Calculations on the 99Ru Mössbauer parameters of Sc5Ru3 (P4/mmm, No. 123) with r2SCAN meta-GGA yield a ⟨δ⟩ relative to Ru metal of -0.05 mm/s.
Calculations on Y8PtAs3Se4 (R-3m, No. 166) with r2SCAN meta-GGA yield a net spin magnetisation including spin-orbit coupling of 0.32 μB per formula unit.
Calculations on CsBi3S5 (Pnma, No. 62) with r2SCAN+rVV10 yield a band center ε_3p − E_VBM of occupied S states of -1.97 eV.
Calculations on Cs2RbK3F6 (C2/m, No. 12) with r2SCAN+SOC yield a spin-orbit-induced spin splitting in the valence band of 0.00 meV, a linear spin-splitting coefficient for holes of 0.00 eV Å, a CB spin splitting of 0.00 meV and a conduction-band spin-splitting coefficient α of 0.00 eV Å.